According to r2SCAN+rVV10 with HSE06 band edges, Fe on Mg's site in MgZnSe2 in P-4m2 (an ordered alloy) (remark: such peaks were too low in GaN; this method missed its lab check on levels) has an emission maximum assuming radiative electron capture by a center of charge +1 of 1.60 eV. At the r2SCAN+rVV10 with HSE06 band edges level, interstitial Ti in stibnite Sb2S3 in Pnma (remark: a lower state may be missing; such peaks were too low in GaN) shows an emission peak energy for radiative hole capture in charge state +3 of 0.60 eV. At the r2SCAN with HSE06 band edges level, Rh on Cu's site in Cu2O in Pn-3m (remark: such peaks were too low in GaN) shows an emission maximum assuming radiative electron capture by a center of charge +1 of 1.13 eV. According to r2SCAN+rVV10 with HSE06 band edges, Li on Al's site in Al2SbAs in P-4m2 (an ordered alloy) (remark: such peaks were too low in GaN) has an emission peak energy for radiative hole capture in charge state -2 of 0.63 eV. According to r2SCAN with HSE06 band edges, interstitial Ni in InAl3P4 in P-43m (an ordered alloy) (remark: a lower state may be missing; such peaks were too low in GaN) has an emission maximum assuming radiative electron capture by a center of charge +1 of 1.43 eV. At the r2SCAN+rVV10 with HSE06 band edges level, Ni$_{i}$ in gamma-indium(II) selenide in R3m, rhombohedral (remark: a lower state may be missing; such peaks were too low in GaN) shows an emission maximum assuming radiative electron capture by a center of charge +1 of 0.68 eV. According to r2SCAN+rVV10 with HSE06 band edges, Li on As's site in monoclinic As2Se3 in P21/c (on the 4e site with 3 Se neighbours at a mean 2.42 Å) (remark: such peaks were too low in GaN) has an emission maximum assuming radiative electron capture by a center of charge -1 of 0.69 eV. At the r2SCAN with HSE06 band edges level, Ni$_{i}$ in hafnon (hafnium orthosilicate) (remark: a lower state may be missing; such peaks were too low in GaN) shows an emission maximum assuming radiative electron capture by a center of charge +2 of 2.38 eV. According to r2SCAN with HSE06 band edges, interstitial Mn in HfZrO4 in P-1 (an ordered alloy) (remark: a lower state may be missing; such peaks were too low in GaN) has an emission maximum assuming radiative electron capture by a center of charge +3 of 2.06 eV. At the r2SCAN+rVV10 with HSE06 band edges level, C$_{S}$ in Ge$_{4}$SeS$_{3}$ in P$\bar{1}$, triclinic (an ordered alloy, on the 2i site with 3 Ge neighbours at a mean 2.43 Å) (remark: such peaks were too low in GaN) shows an emission maximum assuming radiative electron capture by a center of charge -1 of 0.92 eV. At the r2SCAN with HSE06 band edges + a polaron self-interaction correction level, La$_{Zr}$ in zircon-type ZrSiO$_{4}$ (remark: such peaks were too low in GaN; this method missed its lab check on levels) shows an emission maximum assuming radiative electron capture by a center of charge 0 of 4.59 eV. At the r2SCAN with HSE06 band edges level, Nb on Al's site in YAG (Y3Al5O12) in Ia-3d (on the 16a site with 6 O neighbours at a mean 1.92 Å) (remark: such peaks were too low in GaN) shows an emission peak energy for radiative hole capture in charge state +1 of 2.77 eV.